Calculated properties

Al4PAs2Sb in Cm / optB86b-vdW (remark: doubtful) / effective mass of electrons: 0.35 m_0
monoclinic ordered W0.5Mo0.5O3 in P2_1, +2% uniaxial strain along [100] / DFT (PBE) (remark: doubtful) / effective mass of electrons: 0.43 m_0
tetragonal CuZn2GaS4 in I-42m / PBE+D3(BJ) / effective mass of electrons: 0.16 m_0
Cd3Be3S5Se in P3m1 / GLLB-SC / effective mass of electrons: 0.28 m_0